DFT results

F-terminated α-cristobalite SiO2(101) (4.9 F/nm²), C atom (bonded to 3 H and Si; one of 3 alike) of intact adsorbed SiMe3(NMe2), adsorbed at a surface density of 0.61 × 10¹⁴ per cm² by r²SCAN on r²SCAN+rVV10 geometries → Q_Bader of C (ground state) -0.71 e, Bader charge of C with the core hole (hole charge included) -1.39 e, adsorbate's uptake of Bader electrons in response to core ionisation (overstates the charge transfer) 0.06, highest minus lowest initial-state C 1s core-level shift (CLS) among like atoms 0.21 eV
bare Ru(0001) surface, C atom (in C12H13Ru; bonded to H, 2 C and Ru; C-C 1.44 to 1.52 Å, C-Ru 2.19 Å) of reacted (benzene)(1,3-cyclohexadiene)ruthenium (split into C12H13Ru (on Ru) and H (on Ru)), adsorbed at a surface density of 0.99 × 10¹⁴ per cm² by r²SCAN on r²SCAN+rVV10 geometries (remark: other products may be lower) → Q_Bader of C (ground state) -0.17 e, Bader charge of C with the core hole (hole charge included) -1.13 e, adsorbate's uptake of Bader electrons in response to core ionisation (overstates the charge transfer) 0.77
H/Si(100)-(2×1) (1 ML, one H per dimer atom), C atom (in C4H9O; bonded to 3 H and C) of reacted butanal (turned into C4H9O (with H from the slab, on Si)), adsorbed at a surface density of 0.85 × 10¹⁴ per cm² by r²SCAN on r²SCAN+rVV10 geometries (remark: other products may be lower) → Q_Bader of C (ground state) 0.04 e, Bader charge of C with the core hole (hole charge included) -1.10 e, adsorbate's uptake of Bader electrons in response to core ionisation (overstates the charge transfer) 0.08
Ir(111), with a quarter layer of O in fcc hollows (2×2), C atom (in CH3Al; bonded to 3 H and Al) of reacted AlHMe2 (split into CH3Al (on Ir and O), H (on Ir) and CH3 (on O)), coverage 0.98 per nm² by r²SCAN on r²SCAN+rVV10 geometries (remark: other products may be lower) → Q_Bader of C (ground state) -0.72 e, Bader charge of C with the core hole (hole charge included) -1.35 e, adsorbate's uptake of Bader electrons in response to core ionisation (overstates the charge transfer) 0.34
Mo(110), with half a layer of O in threefold hollows (2×1), C atom (bonded to 3 H and C) of intact adsorbed EtSH, coverage 0.89 per nm² by r²SCAN on r²SCAN+rVV10 geometries (remark: at best metastable, as a reacted form is lower; the hole is probably overscreened in this small cell) → Bader charge of C with the core hole (hole charge included) -1.11 e, adsorbate's uptake of Bader electrons in response to core ionisation (overstates the charge transfer) 0.44
bare alpha-Al2O3 (0001), C atom (in C9H24HfN3; bonded to 2 H, N and C; C-N 1.46 Å, C-C 1.52 Å) of the adsorbed product of the step Hf(NEtMe)4 → Hf(NEtMe)3* + NEtMe*, adsorbed at a surface density of 0.73 × 10¹⁴ per cm² by r²SCAN on r²SCAN+rVV10 geometries (remark: the product may have lower forms) → Q_Bader of C (ground state) 0.42 e, Bader charge of C with the core hole (hole charge included) -0.74 e, adsorbate's uptake of Bader electrons in response to core ionisation (overstates the charge transfer) 0.13
hydroxylated monoclinic HfO2(-111), with 2.3 terminal OH and 2.3 bridging OH per nm², C atom (bonded to 2 H, N and C; one of 4 alike) of intact adsorbed Hf(NEtMe)4, coverage 0.76 per nm² by r²SCAN on r²SCAN+rVV10 geometries → Q_Bader of C (ground state) 0.45 e, Bader charge of C with the core hole (hole charge included) -0.75 e, adsorbate's uptake of Bader electrons in response to core ionisation (overstates the charge transfer) 0.17, highest minus lowest initial-state C 1s core-level shift (CLS) among like atoms 0.42 eV
bare C54-TiSi2(001), C atom (in C2H6In; bonded to 3 H and In, and to Ti of the surface) of reacted InMe3 (split into C2H6In (on Si and Ti) and CH3 (on Si)), coverage 0.64 per nm² by r²SCAN on r²SCAN+rVV10 geometries (remark: the thin slab distorts; the surface is metastable, as it has a lower form; other products may be lower) → Q_Bader of C (ground state) -0.46 e, Bader charge of C with the core hole (hole charge included) -1.24 e, adsorbate's uptake of Bader electrons in response to core ionisation (overstates the charge transfer) 0.57
bare Rh(111), C atom (in C2H5Ga; bonded to 3 H and C) of reacted GaEt3 (split into C2H5Ga (on Rh) and 2 × C2H5 (on Rh)), coverage 1.01 per nm² by r²SCAN on r²SCAN+rVV10 geometries (remark: other products may be lower) → Q_Bader of C (ground state) 0.02 e